Computed values

Li4Pt3Si (R32), As substituting for Si, 1 in 4 / DFT-PBEsol / substitutional energy 1.0 eV
Cr4Fe5 (I4/mmm), Co substituting for Cr, 1 in 12 / DFT-PBEsol (remark: doubtful: the cells may be in different spin or electronic states, so their differences needn't come from the stated change) / substitutional energy 0.1 eV
Hf3Ge2 (No. 127), Cd_Ge, sublattice concentration 1/12 / DFT-HSE06 / substitutional energy 2.7 eV
stannite Cu2CdGeSe4 (I-42m), Ru substituting for Cd, 1 in 4 / DFT (LDA) (remark: doubtful: it includes the strain energy of another functional's geometry) / substitutional energy 2.1 eV
Zr3AlC2 MAX phase (No. 194), Cd_Zr (6-fold site), sublattice concentration 1/18 / DFT-PBEsol / substitutional energy 5.9 eV
chalcopyrite CuGaTe2 (I-42d), Sb substituting for Ga, 1 in 10 / DFT-PBEsol / substitutional energy 1.7 eV
Ca2RuZn3 (No. 166), Sr_Ca, sublattice concentration 1/8 / DFT-HSE06 / substitutional energy 0.5 eV
YSi3 (I4/mmm, no. 139), Mn-for-Y substitution (17-fold site), 1/8 substitution / DFT-HSE06 / substitutional energy 2.7 eV
ScTiIr (No. 157), W_Ti, sublattice concentration 1/9 / MACE-MPA-0 (machine-learned potential) / substitutional energy 1.1 eV
CN (Pnnm), Ga substituting for C, 1 in 32 / r2SCAN+D3(BJ)-ATM / substitutional energy 4.2 eV
ordered Sn0.4Ge0.2Si0.4 (No. 1), P_Sn (site 2 of 4), sublattice concentration 1/12 / DFT-HSE06 (remark: doubtful: it includes the strain energy of another functional's geometry) / substitutional energy 0.6 eV
LaTaGe (No. 129), Ga_Ge, sublattice concentration 1/8 / DFT-HSE06 (remark: doubtful: it includes the strain energy of another functional's geometry) / substitutional energy 0.9 eV
Zr3PdAl3Ge2 (P31m), Zn substituting for Ge, 1 in 6 / MS2 (remark: doubtful: it includes the strain energy of another functional's geometry) / substitutional energy 0.4 eV
Sr3CoPtO6 (No. 167), Al_Pt, sublattice concentration 1/4 / DFT-r2SCAN (remark: doubtful: the run may have ended in a false, metastable or unconverged electronic or spin state) / substitutional energy -6.5 eV
Ti2PBi (No. 194), S_P, sublattice concentration 1/8 / DFT-PBEsol / substitutional energy -0.6 eV
LiNbO3-type zinc metatitanate (No. 161), Pt_Zn, sublattice concentration 1/8 / DFT-HSE06 / substitutional energy 4.2 eV
ST12 germanium, Cd_Ge (site 1 of 2), sublattice concentration 1/48 / rev-vdW-DF2 (remark: doubtful: it includes the strain energy of another functional's geometry) / substitutional energy 1.2 eV
CaMgNi2In4 (No. 38), Zr_Ca, sublattice concentration 1/4 / DFT-HSE06 / substitutional energy 0.4 eV
Pt2PdGe (No. 69), Fe_Pt (13-fold site), sublattice concentration 1/16 / DFT-HSE06 (remark: doubtful: it includes the strain energy of another functional's geometry) / substitutional energy 0.2 eV
La2InGa (P4/mmm), Sn substituting for Ga, 1 in 8 / DFT (LDA) (remark: doubtful: it includes the strain energy of another functional's geometry) / substitutional energy -0.3 eV
Ca2MgCu2 (No. 164), Al_Mg, sublattice concentration 1/6 / DFT-HSE06 / substitutional energy -0.6 eV
Zr4Co7Ge6 (No. 229), Sr_Zr, sublattice concentration 1/8 / DFT-PBEsol / substitutional energy 2.6 eV
Zr2Co3Si5 (No. 15), Al_Si (site 1 of 3), sublattice concentration 1/20 / MACE-MPA-0 (machine-learned potential) / substitutional energy 0.5 eV
ordered Sc0.875Al0.125N (No. 10), C_N (site 3 of 4), sublattice concentration 1/16 / DFT-HSE06 (remark: doubtful: it includes the strain energy of another functional's geometry) / substitutional energy 4.5 eV
ordered Sr0.5Ca0.5SO4 (No. 164), F_O (1-fold site), sublattice concentration 1/24 / MS1 (remark: doubtful: it includes the strain energy of another functional's geometry) / substitutional energy 1.5 eV
MgSc3Ir2 (P4/mmm), Cd substituting for Mg, 1 in 4 / DFT (LDA) (remark: doubtful: it includes the strain energy of another functional's geometry) / substitutional energy -0.6 eV
Sr2Cr3As2O2 (No. 5), Si_As, sublattice concentration 1/8 / DFT-r2SCAN (remark: doubtful: it includes the strain energy of another functional's geometry) / substitutional energy 1.5 eV
CuAu-ordered copper indium sulfide, Zn_In, sublattice concentration 1/8 / DFT-PBEsol / substitutional energy -0.1 eV
PuPt2Si2 (No. 67), Sb_Si (4-fold site), sublattice concentration 1/12 / DFT-r2SCAN (remark: not the ground state) / substitutional energy 1.3 eV
Ga4Al2P3Sb3 (Pm), Zn substituting for Ga (next to 1 P and 3 Sb), 1 in 8 / DFT-r2SCAN / substitutional energy 0.4 eV
Cu3AsS4 (No. 215), Te_Cu, sublattice concentration 1/12 / OFR2 (remark: doubtful: it includes the strain energy of another functional's geometry) / substitutional energy 2.5 eV
MnFeCo3Ni3 (No. 47), Cu_Mn, sublattice concentration 1/4 / DFT-r2SCAN (remark: doubtful: the cells may differ in a second way, such as a distortion that only some of them made, so their differences needn't come from the stated change) / substitutional energy 0.9 eV